Simulation summary

cobalt at a Σ5 coincidence-site-lattice symmetric tilt boundary in fcc Rh, (210) plane and [001] tilt axis, dopant on Rh site, 6.19 dopant atoms/nm²; LDA + Landauer transport (remark: the same calculation in r2SCAN missed its lab check on pure metals' clean boundaries; what a magnetic solute adds depends strongly on the functional; may not be converged); specific resistance of the spin-up channel 0.918 fΩ m²; spin-down resistance-area product 0.909 fΩ m²
amorphous Si3N4 with 4.3 NH2 and 4.3 NH per 100 Å² of surface, bis(ethylcyclopentadienyl)ruthenium adsorbed on a full inhibitor layer of acetic acid (bound by AcOH + NH2* → C2H3O2* + NH3; 4.3 per nm²), A = 1.16 nm², P = 10 Pa; transition-state theory on optB88-vdW//r²SCAN+rVV10 (remark: not checked against measurements; one patch of a glass that a learned potential made; the slab has a lower form; with estimated vibrations); log10 of the equilibrium fractional coverage by the intact molecule at 250 °C, ignoring reactions -5.2
wurtzite aluminum nitride, vacancy-Be pair (V_Al–Be_Al), N↑ − N↓ equivalent to 0 μB at q = -2 and 1 μB at q = -3; DD-r²SCAN (remark: the spin is unsure; may be a broken-symmetry spin state; the pair isn't bound at some charges; other motions may carry the capture; such barriers missed their lab check, and real ones can be far lower); nonradiative electron capture barrier in the Marcus approximation, charge state -2 before capture 1.70 eV
NH2 substituting for S in freestanding monolayer 2H-WS2; rev-vdW-DF2 (remark: a lower bound, as the guest's own compounds aren't counted; not checked against measurements); zero-charge formation energy under tungsten-rich conditions, with nitrogen from N2 gas and hydrogen from H2 gas 0.46 eV; zero-charge formation energy under sulfur-rich conditions, with nitrogen from N2 gas and hydrogen from H2 gas 1.71 eV
a-InGaZnO4 at a low density of 4.75 g/cm³, Zn atom (bonded to 4 O; 3.99 Å from the defect) at interstitial H (charge +1; as a hydroxyl; nearest metals Ga at 2.6 Å, In at 2.8 Å, Ga at 2.9 Å, Zn at 3.0 Å and Zn at 3.4 Å); LAK on r²SCAN geometries (remark: such values missed their lab check; a learned potential made the glass); ⁶⁷Zn quadrupolar coupling constant C_Q 33.7 MHz
gas-phase dissociative ionization e⁻ + AlCl3(NHMe2) → AlCl2(NHMe2)⁺ + Cl + 2 e⁻; CCSD(T)//ωB97X-D3(BJ) (remark: not checked against measurements); thermochemical threshold at 0 K 11.25 eV
bare (0001) face of ruthenium, tricarbonyl(2,3-dimethylbutadiene)ruthenium adsorbed on a full inhibitor layer of ethanol (bound by EtOH → C2H5O* + ½ H2; 5.7 per nm²), A = 1.57 nm², P = 10 Pa; transition-state theory on r²SCAN+rVV10 (remark: not checked against measurements; with estimated vibrations); log10 of the equilibrium fractional coverage by the intact molecule at 250 °C, ignoring reactions -10.7
T-phase (P4mm) PbTiO3 (001) layer between two grounded Cu (001) contacts, 17 cation planes thick, ending in PbO, fcc Cu strained to fit the film, abrupt single-domain model; PBEsol on r²SCAN+rVV10 geometries (remark: the same calculation in r2SCAN+rVV10 missed its lab check; the electrode is strained by up to 8.7%; a band edge is near the Fermi level in r2SCAN+rVV10, so carriers may spill into the film; includes any change in the interface's bonding); electron barrier change ΔΦ_n upon polarization switching (away from the electrode minus toward it) 1.02 eV
amorphous gallium-zinc oxide (1:2 Ga:Zn), O atom (bonded to 1 Ga and 3 Zn; 3.85 Å from the defect) at interstitial H (charge -1; as H on metal; nearest metals Zn at 1.7 Å, Zn at 1.7 Å, Zn at 2.6 Å, Ga at 2.6 Å and Zn at 3.4 Å); DFT (r2SCAN) (remark: such values missed their lab check; a learned potential made the glass; usually not the lowest form at this charge; the sign means little, as η is near 1); C_Q(¹⁷O) 3.70 MHz; quadrupolar asymmetry 1
gaseous RuH(CO)4, name: tetracarbonylhydridoruthenium; PBE0-D3(BJ)//ωB97X-D3(BJ) (remark: not checked against measurements); vertical ionization energy 7.87 eV; adiabatic ionization energy 7.02 eV; VEA 1.94 eV; AEA 2.57 eV; vertical electron detachment energy of the anion 3.45 eV
oxygen interstitial (O_i) in a-In-Ga-Zn-O with In:Ga:Zn = 2:1:1, at a site where it rests at charge 0 as a peroxide ion, with O bonded to In at 2.25 Å, In at 2.30 Å, In at 2.63 Å, and O bonded to In at 2.18 Å, In at 2.29 Å, In at 2.30 Å, Fermi level at the conduction band minimum, against ½O2; DD-PBE0 (remark: a learned potential made the glass; not checked against measurements, and a related check on crystals missed; a single hole may be bound too weakly; one site in one model; includes a lasting rearrangement of the glass); formation energy in charge state -1 0.29 eV
WCoP (Pnma), r2SCAN structure, axes b < a < c; r²SCAN+SOC; average Fermi velocity 2.74 ×10⁵ m/s
Mg in place of Al at the 180° domain wall on (21-30) in wurtzite AlN, an IDB* with a kink every 2½ cells, whose step moves those kinks, charge -1, one defect per 82 Å² of wall; PBEsol on r²SCAN+rVV10 geometries (remark: not checked against measurements; uncorrected for its images' field, which can attract the wall); defect–domain-wall binding energy (positive = attractive) 0.073 eV; magnitude of ΔE between the domains on either side of the wall 0.000 eV
gas-phase reaction Ti(iPr)(NMe2)3 → TiH(NMe2)3 + propene; PBE0-D3(BJ); imaginary frequency of the transition state (absolute value) 167 cm-1; d_TS(C-H), breaking bond 1.907 Å; d_TS(Ti-C), breaking bond 2.525 Å; TS Ti-H bond distance (bond being made) 1.731 Å
electron-impact ion-pair formation from gas-phase SnF(NH2) giving Sn(NH2)⁺ and F⁻; PBE0-D3(BJ)//ωB97X-D3(BJ) (remark: not checked against measurements); thermochemical threshold at 0 K 8.51 eV
CHNH2* dissociation into NH2* and CH* on Mo(321); harmonic transition-state theory on rev-vdW-DF2 (remark: this method missed its lab check on barriers); log10(k_1/s⁻¹), forward step, T = 200 °C 7.8; log10(k_1/s⁻¹), forward step, T = 300 °C 8.8; log10(k_1/s⁻¹), forward step, T = 400 °C 9.5; log10 of the site-normalized backward rate constant in s⁻¹ at unit coverages, 300 °C -7.0